## Si₀.₅Ge₀.₅(100) with each dimer bearing OH at its Si end and H at its Ge end, on alternating sides from dimer to dimer along the row, band of the antisymmetric C-H stretch of CH3 bonded to N (the higher in wavenumber of 2 such; 3 modes per cell) at the reacting site after the step O-H* + Hf(NMe2)4 → O-Hf(NMe2)3* + HNMe2, 1.2 nm² cell
GGA-PBEsol results
remark: not checked against measurements; one random arrangement of the alloy; the product may have lower forms
infrared intensity (per cell, field normal to the surface): 3.7 km/mol

## Si(001)-2×1 with all other surface sites capped by H, band of the bend of H bonded to two Si (the lower in wavenumber of 2 such; one mode per cell) at the reacting site after the step Cl* + H* → HCl(g) (with both atoms from the first of two neighbouring top atoms that aren't dimerised (SiH-Cl and SiH-H); each site atom also has an outer H), 2.4 nm² cell
r2SCAN+rVV10 results
remark: not checked against measurements; the product may have lower forms
infrared intensity (per cell, field normal to the surface): 0.0 km/mol